Calculated properties

With r2SCAN meta-GGA, we obtain for WRu3Si2 in P4/mmm a bulk modulus of 303 GPa.